Calculated properties

At the RPBE level, Ir self-diffusion along the Σ9 (114)[1-10] symmetric tilt grain boundary in fcc Ir (remark: the same calculation in r2SCAN missed its lab check) shows an Ir monovacancy formation energy of 1.12 eV and a formation energy of the Ir self-interstitial atom (SIA) of 2.14 eV.
At the DFT (r2SCAN) level, Ir self-diffusion along the coincidence interface of Ir(111) with N-terminated wurtzite AlN(000-1) (4:3 supercell match, relative rotation 30°, with the strain (1% and 1%) applied to AlN) (remark: this method missed its lab check; an idealized interface) shows an Ir monovacancy formation energy of 1.83 eV and a formation energy of the Ir self-interstitial atom (SIA) of 0.57 eV.
At the DFT (r2SCAN) level, Ir self-diffusion along the coherent interface of Ir(111) with Ru(0001) (1:1 interface supercell, azimuthal rotation 0°, misfit strain of 0.5% and 0.5% taken up by Ru) (remark: this method missed its lab check; an idealized interface) shows an Ir monovacancy formation energy of 1.68 eV.
According to DFT-PBEsol, Ir self-diffusion along the coincidence interface of Ir(111) with Si-terminated 3C-SiC(111) (4:3 supercell match, relative rotation 30°, with the strain (1.9% and 1.9%) applied to SiC) (remark: the same calculation in r2SCAN missed its lab check; an idealized interface) has an Ir monovacancy formation energy of 1.52 eV and a formation energy of the Ir self-interstitial atom (SIA) of 3.60 eV.